DFT results

[ωB97X-D3(BJ)] reactant complex (RC) for the ligand-exchange reaction TaF₅ + In(CH₃)₃ → Ta(CH₃)F₄ + In(CH₃)₂F in the gas phase, spin multiplicity 1: distance between the Ta and F atoms whose bond is broken in the reaction = 1.88 Å, Mayer bond order of the Ta–F bond broken in the reaction = 0.94, distance between the In and C atoms whose bond is broken in the reaction = 2.16 Å, Mayer bond order of the In–C bond broken in the reaction = 1.02, Ta–C distance (bond formed in the reaction) = 3.61 Å, Ta-C Mayer bond order (bond formed by the reaction) = 0.06
[ωB97X-D3(BJ)] gas-phase conversion of TaBr₂F₃ to TaBrF₄ via protonolysis by HF with release of HBr: length of the newly formed Ta–F bond in the first product = 1.85 Å, Ta–F Mayer bond order in the first product (new bond) = 1.08, Hirshfeld atomic charge of tantalum in product 1 = 0.90 e, length of the newly formed H–Br bond in the second product = 1.42 Å, Mayer bond order of the second product's new hydrogen–bromine bond = 0.99